## Ta3NbSe3S3 (Pm)
r2SCAN results
density: 8.341 g/cm³
mean distance to the nearest neighbour: 2.491 Å
lattice constant a: 6.431 Å
lattice constant b: 3.392 Å
lattice constant c: 9.126 Å
β of the conventional cell: 104.3 °

## MgV4AlC2 (P-6m2, No. 187), Ge substitutional on Al, substituted fraction x = 1/4
r2SCAN+rVV10+SOC results
substitution energy: 0.12 eV

## Ca2Pt3InAl4 (P-4m2, No. 115), neutral Pt monovacancy (5-fold site), 30-atom host supercell, chemical potentials taken from the elemental phases
PET-MAD-S 1.6 (machine-learned potential) results
formation energy: 3.28 eV

## Ti5NbC3N3 (P3m1), neutral Ti-on-Nb antisite, 48-atom cell
mBEEF results
density of states within about 0.4 eV of the Fermi level: 0.330 states/eV per atom

## LaPdAl11 (P-1, No. 2), neutral Al monovacancy (next to 9 Al, 2 La and 1 Pd), 26-atom host supercell, chemical potentials taken from the elemental phases
r2SCAN+rVV10 results
formation energy: 0.62 eV

## Fr2NaFeCl6 (Fm-3m), (110) surface, 11.0 Å film
r2SCAN results
surface energy: 0.24 J/m²

## Mn2SnS6 (C2/m, No. 12), 2D form, 2-layer
rVV10 results
magnetic moment: 0.67 μB per atom

## ZrZn3 (P63/mmc, No. 194)
HSE06 results
remark: doubtful: it includes the strain energy of another functional's geometry
formation energy: -0.29 eV per atom